DFT results

Within DFT-LDA, polar o-Hf0.5Zr0.5O2 with 6.25% of the cations replaced by Ge ((111) film at +2% biaxial strain, one quasi-random Hf15Zr15Ge2O64 cell, uniform polarization reversal with the polar and spacer layers swapping roles) (remark: not checked against measurements) is found to have an energy difference between the reversed and initial states at fixed dopant positions of 0.6 meV per formula unit and a spontaneous polarization Ps (half the switched charge along c) of 42.3 μC cm⁻².